With B2GP-PLYP-D3(BJ)//ωB97X-D3(BJ), we obtain for gaseous MoCp(CO)2 (name: dicarbonyl(cyclopentadienyl)molybdenum) a vertical ionization energy of 7.23 eV. Calculations on adsorbed NH$_2$ on Al-terminated Al$_3$Ta(110) with r²SCAN+rVV10//rev-vdW-DF2 (remark: the same calculation in rev-vdW-DF2 missed its lab check) yield a formation energy (against NH3(g) and H2(g)) of -1.26 eV.